Task: estimate the a fit to the RPA's screening (on r2SCAN's bands) result for tetragonal Na2MgH4 (I4/mmm).
Answer: range-separation parameter μ 1.13 Å⁻¹

Q: What does a fit to the RPA's screening (on r2SCAN's bands) give for cubic Li3Bi?
A: The range-separation parameter μ is 1.08 Å⁻¹.